DFT results

Crystal & Case & Functional & Remark & Result \\
\hline
C11b MoSi2 with S substituted on Si sites at the (114)[1-10] symmetric tilt grain boundary & 0.81 nm² per solute atom & DFT-PBEsol & not checked against measurements; the fracture surfaces are metastable & free-surface minus interface segregation energy per solute atom (Rice-Wang, negative = embrittling), with the solute at its as-cleaved surface site -1.33 eV \\
Si at the Cu(111)/C-terminated 3C-SiC(-1-1-1) coincidence interface & 0.72 nm² of interface per solute atom, surface cell ratio 13:9, relative rotation 13.9°, residual SiC strain -1.4% / -1.4% & DFT-r2SCAN & this method missed its lab check; an idealized interface, with no sites tried inside the SiC; includes a transfer of charge that parted faces wouldn't have & Rice-Wang ΔW_sep per solute, solute retained on the cleaved SiC surface (< 0 embrittling) -0.77 eV; solute-induced change in the work of separation per unit area, with the solute left on the SiC fracture surface -0.17 J m-2 \\
As substituting for Si at the coincidence interface of Si-terminated CoSi2(111) with two sheets of graphene & one solute atom per 1.10 nm², matched at 3:7 surface cells, rotated by 10.9°, graphene strained by 0.1% and 0.1% & r2SCAN+rVV10 & the same calculation in r2SCAN missed its lab check; an idealized interface, with no sites tried inside the graphene & Rice-Wang ΔW_sep per solute, solute retained on the cleaved CoSi2 surface (< 0 embrittling) -0.02 eV; solute-induced change in the work of separation per unit area, with the solute left on the CoSi2 fracture surface 0.00 J m-2 \\
Mg at the Cu/β-Si3N4 coincidence phase boundary, (111) plane of Cu against (0001) plane of β-Si3N4 & 0.50 nm² of interface per solute atom, surface cell ratio 9:1, relative rotation 0°, residual Si3N4 strain -0.3% / -0.3% & DFT-PBEsol & the same calculation in r2SCAN missed its lab check; an idealized interface, with no sites tried inside the Si3N4; the conductor would break within itself first; the fracture surfaces are metastable; includes a transfer of charge that parted faces wouldn't have & Rice-Wang ΔW_sep per solute, solute retained on the cleaved Si3N4 surface (< 0 embrittling) -0.75 eV \\
interstitial O at the coincidence interface of Al-terminated θ-CuAl2(001) with two sheets of graphene & one solute atom per 1.08 nm², matched at 3:20 surface cells, rotated by 15°, graphene strained by 3.5% and -0.4% & r2SCAN+rVV10 & the same calculation in r2SCAN missed its lab check; an idealized interface, with no sites tried inside the graphene & Rice-Wang ΔW_sep per solute, solute retained on the cleaved CuAl2 surface (< 0 embrittling) -0.06 eV; solute-induced change in the work of separation per unit area, with the solute left on the CuAl2 fracture surface -0.01 J m-2 \\
interstitial O at the coincidence interface of B20 CoSi(001) with Ru(0001) & one solute atom per 0.96 nm², matched at 5:15 surface cells, rotated by 11.6°, Ru strained by 2.5% and -1.4% & RPBE & the same calculation in r2SCAN missed its lab check; an idealized interface, with no sites tried inside the Ru; the interface was relaxed in a higher electronic state; the host has moments that may be an artifact; the conductor would break within itself first & Rice-Wang ΔW_sep per solute, solute retained on the cleaved CoSi surface (< 0 embrittling) -2.18 eV \\
Ti substituting for Ni at the (011) twin boundary in MnP-type NiSi & one solute atom per 0.66 nm² & RPBE & not checked against measurements & effect of solute on work of separation, per solute atom, Rice-Wang (positive = cohesion-enhancing, negative = embrittling), ground-state solute site on either fracture surface -0.48 eV \\
titanium atom replacing aluminum at the Σ3 [1-10](112) symmetric tilt grain boundary in RhAl of CsCl type & 0.87 nm² per solute atom & DFT-PBEsol & not checked against measurements & effect of solute on work of separation, per solute atom, Rice-Wang (positive = cohesion-enhancing, negative = embrittling), ground-state solute site on either fracture surface -0.20 eV \\
F at the Σ11 (113)[1-10] symmetric tilt grain boundary in fcc Cu & one solute atom per 0.85 nm² & DFT-r2SCAN & only its sign was checked against measurements & effect of solute on work of separation, per solute atom, Rice-Wang (positive = cohesion-enhancing, negative = embrittling), ground-state solute site on either fracture surface -2.32 eV; change in work of separation per unit area (solute at its most stable site on either fracture surface) -0.44 J m-2 \\
Ni at the Cu(111)/TaN(0001) coincidence interface with Ta-terminated WC-type TaN & 0.66 nm² of interface per solute atom, surface cell ratio 4:3, relative rotation 30°, residual TaN strain -0.6% / -0.6% & DFT-r2SCAN & this method missed its lab check; an idealized interface, with no sites tried inside the TaN; the host has moments that may be an artifact; the conductor would break within itself first & Rice-Wang ΔW_sep per solute, solute retained on the cleaved TaN surface (< 0 embrittling) 0.02 eV; solute-induced change in the work of separation per unit area, with the solute left on the TaN fracture surface 0.00 J m-2 \\
B substituting for Si at the (101) twin boundary in C54 TiSi2 & one solute atom per 0.80 nm², with a the shortest axis and c the longest & RPBE & not checked against measurements & free-surface minus interface segregation energy per solute atom (Rice-Wang, negative = embrittling), with the solute at its as-cleaved surface site -0.32 eV \\
carbon at the coincidence-lattice interface between Ru(0001) and the N-terminated (000-1) face of wurtzite-structure AlN & 0.76 nm² of interface per solute atom, surface cell ratio 4:3, relative rotation 30°, residual AlN strain 0.5% / 0.5% & DFT-r2SCAN & this method missed its lab check; an idealized interface, with no sites tried inside the AlN; includes a transfer of charge that parted faces wouldn't have & Rice-Wang ΔW_sep per solute, solute retained on the cleaved AlN surface (< 0 embrittling) -1.78 eV; solute-induced change in the work of separation per unit area, with the solute left on the AlN fracture surface -0.38 J m-2 \\
P at the Σ7 (321)[-111] symmetric tilt grain boundary in fcc Rh & one solute atom per 0.81 nm² & RPBE & only its sign in r2SCAN was checked against measurements & free-surface minus interface segregation energy per solute atom (Rice-Wang, negative = embrittling), with the solute at its as-cleaved surface site -0.71 eV \\
nickel at the Σ9 (221)[1-10] symmetric tilt grain boundary in fcc silver & 0.76 nm² per solute atom & RPBE & only its sign in r2SCAN was checked against measurements & free-surface minus interface segregation energy per solute atom (Rice-Wang, negative = embrittling), with the solute at its as-cleaved surface site 0.41 eV \\
interstitial O at the Σ11 (113)[1-10] symmetric tilt grain boundary in L12 Al3Sc & 1.11 nm² per solute atom & RPBE & not checked against measurements & effect of solute on work of separation, per solute atom, Rice-Wang (positive = cohesion-enhancing, negative = embrittling), ground-state solute site on either fracture surface -0.48 eV \\
Ti at the Mo(110)/Si-terminated 3C-SiC(111) coincidence interface & 0.84 nm² of interface per solute atom, surface cell ratio 6:5, relative rotation 19.5°, residual SiC strain 2.3% / 0.2% & RPBE & the same calculation in r2SCAN missed its lab check; an idealized interface, with no sites tried inside the SiC; includes a transfer of charge that parted faces wouldn't have & Rice-Wang ΔW_sep per solute, solute retained on the cleaved SiC surface (< 0 embrittling) 0.59 eV \\
Ti at the Cu(001)/TiN(001) coincidence interface & 0.83 nm² of interface per solute atom, surface cell ratio 13:9, relative rotation 33.7°, residual TiN strain 1.5% / 1.5% & DFT-PBEsol & the same calculation in r2SCAN missed its lab check; an idealized interface, with no sites tried inside the TiN & change in Griffith work of interfacial separation per solute atom (Rice-Wang, negative if embrittling), solute on the copper fracture surface 1.36 eV \\
Cl substituting for Al at the Σ5 (310)[001] symmetric tilt grain boundary in θ-CuAl2 & 0.91 nm² per solute atom & DFT-r2SCAN & not checked against measurements & effect of solute on work of separation, per solute atom, Rice-Wang (positive = cohesion-enhancing, negative = embrittling), ground-state solute site on either fracture surface -2.04 eV; change in work of separation per unit area (solute at its most stable site on either fracture surface) -0.36 J m-2; solute segregation energy to the free surface of CuAl2, substitutional bulk reference, most favourable site on either fracture surface (negative favours segregation) -3.33 eV \\
F at the Mo(110)/TaN(0001) coincidence interface with N-terminated WC-type TaN & 1.05 nm² of interface per solute atom, surface cell ratio 15:14, relative rotation 0.4°, residual TaN strain 1.4% / -0.7% & RPBE & the same calculation in r2SCAN missed its lab check; an idealized interface, with no sites tried inside the TaN; the fracture surfaces are metastable & Rice-Wang ΔW_sep per solute, solute retained on the cleaved TaN surface (< 0 embrittling) -4.91 eV \\
W at the coincidence interface of Mo(110) with Ti(0001) & one solute atom per 1.05 nm², matched at 15:14 surface cells, rotated by 0.4°, Ti strained by 1.4% and -0.6% & RPBE & the same calculation in r2SCAN missed its lab check; an idealized interface, with no sites tried inside the Ti; the partner has distorted; a lower, rearranged form isn't counted; the host has moments that may be an artifact & change in Griffith work of interfacial separation per solute atom (Rice-Wang, negative if embrittling), solute on the titanium fracture surface 2.50 eV \\
B substituting for Si at the metastable form of the coincidence interface of C54 TiSi2(001) with N-terminated wurtzite AlN(000-1) & interfacial area of 0.79 nm² per solute, 4:9 surface-cell matching, rotated 0.1°, strains of 2.5% and 1.9% applied to AlN, a the shortest and c the longest lattice axis & DFT-PBEsol & the same calculation in r2SCAN missed its lab check; an idealized interface, with no sites tried inside the AlN; the clean interface may be only metastable; the conductor would break within itself first; includes a transfer of charge that parted faces wouldn't have & Rice-Wang ΔW_sep per solute, solute retained on the cleaved AlN surface (< 0 embrittling) -3.41 eV \\
N at the Σ5 (001) twist grain boundary in fcc Ir & one solute atom per 0.74 nm² & DFT-r2SCAN & only its sign was checked against measurements & effect of solute on work of separation, per solute atom, Rice-Wang (positive = cohesion-enhancing, negative = embrittling), ground-state solute site on either fracture surface -2.17 eV; change in work of separation per unit area (solute at its most stable site on either fracture surface) -0.47 J m-2 \\
Cu(111)/bcc Ta(110) CSL heterointerface containing In & 0.78 nm² of interface per solute atom, supercell with 14:10 surface cells, rotation angle 10.2°, in-plane strains in Ta of 3.1% and -2.7% & RPBE & the same calculation in r2SCAN missed its lab check; an idealized interface, with no sites tried inside the Ta; the conductor would break within itself first & change in Griffith work of interfacial separation per solute atom (Rice-Wang, negative if embrittling), solute on the tantalum fracture surface -0.46 eV \\
Pb segregated at the Σ7 (321)[-111] symmetric tilt grain boundary in fcc Au & 0.95 nm² per solute atom & DFT-r2SCAN & only its sign was checked against measurements & effect of solute on work of separation, per solute atom, Rice-Wang (positive = cohesion-enhancing, negative = embrittling), ground-state solute site on either fracture surface -1.00 eV; change in work of separation per unit area (solute at its most stable site on either fracture surface) -0.17 J m-2 \\
interstitial B at the metastable form of the coincidence interface of IrAl(110) with O-terminated α-quartz SiO2(0001) & 1.27 nm² of interface per solute atom, surface cell ratio 10:6, relative rotation 0°, residual SiO2 strain 1.4% / -0.6% & RPBE & the same calculation in r2SCAN missed its lab check; an idealized interface, with no sites tried inside the SiO2; the partner has distorted; the clean interface may be only metastable; the conductor would break within itself first; the fracture surfaces are metastable; the bare oxygen-rich face may have a lower form & Rice-Wang ΔW_sep per solute, solute retained on the cleaved IrAl surface (< 0 embrittling) 0.16 eV \\
Si-site S at the commensurate WSi2(110)/TaN(0001) heterointerface, with tetragonal WSi2 and Ta-terminated TaN of WC type & 0.71 nm² of interface per solute atom, surface cell ratio 4:9, relative rotation 0.2°, residual TaN strain 3.1% / 2.3% & DFT-r2SCAN & this method missed its lab check; an idealized interface, with no sites tried inside the TaN; the host has moments that may be an artifact; the conductor would break within itself first & Rice-Wang ΔW_sep per solute, solute retained on the cleaved WSi2 surface (< 0 embrittling) -1.86 eV; solute-induced change in the work of separation per unit area, with the solute left on the WSi2 fracture surface -0.42 J m-2 \\
N-doped (11-24)[1-100] symmetric tilt GB in hcp Ru & 0.65 nm² per solute atom & RPBE & only its sign in r2SCAN was checked against measurements & effect of solute on work of separation, per solute atom, Rice-Wang (positive = cohesion-enhancing, negative = embrittling), ground-state solute site on either fracture surface -1.09 eV \\
B20 CoSi(001)/TiN(111) CSL heterointerface (N-terminated TiN) with interstitial H & 1.15 nm² of interface per solute atom, surface cell ratio 6:15, relative rotation 0°, residual TiN strain 1.5% / -2.4% & DFT-PBEsol & the same calculation in r2SCAN missed its lab check; an idealized interface, with no sites tried inside the TiN; the interface was relaxed in a higher electronic state & Rice-Wang ΔW_sep per solute, solute retained on the cleaved CoSi surface (< 0 embrittling) -0.16 eV \\
Mn at the Rh(111)/TaN(0001) coincidence interface with Ta-terminated WC-type TaN & 1.00 nm² of interface per solute atom, surface cell ratio 16:13, relative rotation 13.9°, residual TaN strain 1.5% / 1.5% & RPBE & the same calculation in r2SCAN missed its lab check; an idealized interface, with no sites tried inside the TaN; the conductor would break within itself first & change in Griffith work of interfacial separation per solute atom (Rice-Wang, negative if embrittling), solute on the rhodium fracture surface -0.09 eV \\
S substituting for Ru at the metastable form of the coincidence interface of RuAl(110) with O-terminated α-quartz SiO2(0001) & 1.26 nm² of interface per solute atom, surface cell ratio 10:6, relative rotation 0°, residual SiO2 strain 1.1% / -1% & DFT-r2SCAN & this method missed its lab check; an idealized interface, with no sites tried inside the SiO2; the partner has distorted; the clean interface may be only metastable; a lower, rearranged form isn't counted; the host has moments that may be an artifact; the interface was relaxed in a higher electronic state; the conductor would break within itself first; the fracture surfaces are metastable; the bare oxygen-rich face may have a lower form & Rice-Wang ΔW_sep per solute, solute retained on the cleaved RuAl surface (< 0 embrittling) 0.02 eV; solute-induced change in the work of separation per unit area, with the solute left on the RuAl fracture surface 0.00 J m-2 \\
W at the coincidence interface of Mo(110) with TiN(001) & one solute atom per 0.84 nm², matched at 12:10 surface cells, rotated by 26.2°, TiN strained by -1.9% and -4.1% & DFT-r2SCAN & this method missed its lab check; an idealized interface, with no sites tried inside the TiN; the fracture surfaces are metastable & Rice-Wang ΔW_sep per solute, solute retained on the cleaved TiN surface (< 0 embrittling) 5.35 eV; solute-induced change in the work of separation per unit area, with the solute left on the TiN fracture surface 1.02 J m-2 \\
interstitial N at the Σ3 (112)[1-10] symmetric tilt grain boundary in CsCl-type IrAl & one solute atom per 0.88 nm² & DFT-r2SCAN & not checked against measurements & effect of solute on work of separation, per solute atom, Rice-Wang (positive = cohesion-enhancing, negative = embrittling), ground-state solute site on either fracture surface -0.99 eV; change in work of separation per unit area (solute at its most stable site on either fracture surface) -0.18 J m-2; surface binding energy of the solute with respect to an interstitial site in bulk IrAl, most stable site on either fracture surface, negative for binding -3.15 eV \\